[r2SCAN meta-GGA] BeGa2Te4 (space group I-4, tetragonal), (001) in-plane biaxial strain of -1%: directionally averaged hole effective mass (harmonic mean) = 0.262 m_e, energy relative to the unstrained structure = 1.385 meV per atom, mean in-plane stress (negative in compression) = -0.733 GPa
[v2-sregTM] Y3RhAgPdGa3 (space group P-6, hexagonal), uniaxial strain ε = +1.5% along [11-20]: average DOS within approximately ±0.2 eV of the Fermi level = 0.784 states/eV per atom
[HSE06 hybrid DFT] SiS2 (space group C2, monoclinic): theoretical direct band gap = 4.298 eV
[DFT (PBEsol)] La2Li3AlPb4 (space group P-4m2, tetragonal): formation enthalpy = -0.5 eV atom⁻¹
[MEAM (force field)] A15 V3Co, (110) in-plane biaxial strain of +2%: atomic volume = 13 Å3/atom
[HSE06 hybrid DFT] YNi4Si6 (space group I-42m, tetragonal), using the YRu4Si6 cell parameters: average DOS within approximately ±0.4 eV of the Fermi level = 0.337 states/eV per atom
[MN15] Ag3InGa2Se6 (space group I-4): theoretical direct band gap = 2.310 eV
[WC] MnAl2Ga (space group P6_3/mmc, hexagonal), ++−− spin pattern: average DOS within approximately ±0.4 eV of the Fermi level = 0.733 states/eV per atom, maximum spin magnetic moment on a single atom = 1.276 μ_B
[r2SCAN meta-GGA] Ca4MgCdP2As2 (space group Cm), +1% biaxial strain in the (001) plane: electron effective mass m* = 0.38 m_e
[MACE-MPA-0 (machine-learned potential)] Mg2PbGeO4 (space group Cm) (remark: doubtful: it relaxed to a cell whose proportions differ from the given one's by over 8%): formation enthalpy = -1.8 eV atom⁻¹
[r2SCAN meta-GGA] CoN (space group F-43m), -1% biaxial strain in the (110) plane: ρ_calc = 6.488 g/cm3, average nearest-neighbor distance = 1.818 Å, shortest N–X distance (X in the first shell) = 1.818 Å, maximum distance from N to its first-shell neighbors = 1.830 Å, out-of-plane strain ε_⊥ for the (110) orientation = 1.391 %
[SevenNet-l3i5 (machine-learned potential)] Ce6IrO12 (space group R-3, rhombohedral): Voigt–Reuss–Hill shear modulus = 53.52 GPa, VRH-averaged elastic modulus E = 143.0 GPa, c11 = 212.2 GPa, c12 = 113.3 GPa, c13 = 107.8 GPa, c33 = 222.8 GPa